| Compound | Space group | System | Theory | Remark | Result |
|---|---|---|---|---|---|
| InSrP | - | (100)-oriented slab, about 7 Å thick (on the ordered crystal's own axes), with Ca for the outermost Sr | BEEF-vdW | doubtful | DOS within ~0.2 eV of E_F 0.345 states/eV per atom |
| triclinic Zr5HfC5 | No. 2 | neutral vacant Zr site (Va_Zr) (site 3 of 3), 33-atom cell, from the pure elements | r2SCAN meta-GGA | - | defect formation enthalpy ΔH_f 6.50 eV |
| trigonal Li2H6PtO6 | No. 147 | - | rev-vdW-DF2 | - | cell volume per atom 7.4 Å³ per atom |
| TaMn2Fe2Cd | C2 | - | r2SCAN meta-GGA | - | DOS within ~0.4 eV of E_F 0.800 states/eV per atom; spin polarization near the Fermi level -16.52 %; highest spin moment of any atom 2.308 μ_B |
| orthorhombic CoTi3 | No. 44 | (100) slab, 7.1 Å film | r2SCAN meta-GGA | - | electron work function 3.64 eV |
| hexagonal Al2Cu3Ti | No. 194 | Zn incorporated on the Al sublattice (Zn_Al), 1 in 12 | r2SCAN meta-GGA | - | DOS within ~0.4 eV of E_F 0.453 states/eV per atom |
| 2H-BaNiO3 | P63/mmc | Rh substituting for Ni, 1 in 6 | r²SCAN+rVV10 | - | total spin magnetic moment of the cell 1 μ_B; highest spin moment of any atom 0.603 μ_B |
| orthorhombic vanadium dioxide | No. 63 | (110) slab, 4.7 Å film | WC | - | DOS within ~0.2 eV of E_F 0.575 states/eV per atom; spin polarization near the Fermi level 100 %; highest spin moment of any atom 1.624 μ_B |